Simulation summary

crystal	symmetry	case	experimental value	method	remark	net spin moment [μB/atom]
L12 PtNi3	Pm-3m	-	saturation moment per atom = 0.38 μB (Cu3Au type (L1_2), ordered, annealed, ordered; extrapolated to 0 K)	LDA	-	0.49
Mn6SnGe	P4/mmm	+0.5% uniaxial strain along [100]	-	LDA	not the ground state	1.82
Co$_2$Ag$_2$AlAs	P3m1	[0001] axis strained by +4.5%, remaining dimensions unchanged	-	optB86b-vdW	doubtful	0.00
Re$_2$S$_3$Se	P3m1	keeping the W$_2$S$_3$Se lattice	-	revTPSS	-	0.06
TiBiSc2O6	R3, rhombohedral	-	-	revPBE	-	0.08
Co	Fm-3m	-	saturation moment per atom = 1.74 μB (fcc, saturation magnetization)	r2SCAN	-	1.85
HfTaFe$_4$	P6$_3$mc	-	-	LDA	-	0.78
Mg$_3$Mn$_4$O$_7$	Immm	(100) biaxial strain, ε = -3.6%	-	PBEsol	-	1.27
CuFe2Sn2	Pmma	-	-	PBE	-	0.78
Fe$_4$Co$_3$Pt	Cmmm	-2% axial strain in the [010] direction	-	PBE	-	2.13
Co$_3$Au$_3$Sn$_2$	P$\bar{6}$m2	(0001) biaxial strain, ε = +3%	-	PBE	-	0.42
Sr2TiMnO6	P4/mmm	on the lattice of Ca2TiMnO6	-	LDA	-	0.30
Tl2MnC2O6	R-3	-	-	PBE+U	-	0.00
WCr$_3$O$_8$	Cmmm	(001) biaxial strain, ε = +1.6%	-	PBE	-	0.66
Mn2SSe	P4mm	-	-	LDA	-	0.00
CoRh$_3$	Cmmm	keeping the CoCu$_3$ lattice	-	vdW-DF-C09	-	0.41
Co$_3$Al	Pmmn	-	-	PBEsol	-	0.90
Nd2NiO4	I4/mmm	+2% biaxial strain in the (110) plane	-	PBEsol	-	0.80
R-phase BiFeO$_3$	-	-	BiFeO3 (perovskite): saturation moment per atom = 0.01 μB (in a saturating field, 5 K, weak ferromagnetism of canted antiferromagnet, epitaxial film, SQUID magnetometry)	rSCAN	not the ground state	1.00
MnFePd$_3$Ni$_3$	Pmmm	[010] axis strained by +2.4%, remaining dimensions unchanged	-	LDA	-	1.20
KLaCrO$_4$	Cmcm	Amm2 chemical order, 78% hetero-pairs	-	PBE	-	0.28
Ca2CoO3F	Cmme	-	-	PBE+U	-	0.00
Fe$_2$BSb	P2$_1$	-	-	PBE	-	0.91
Fe$_2$CoPt$_2$	I4mm	-	-	PBEsol	-	1.63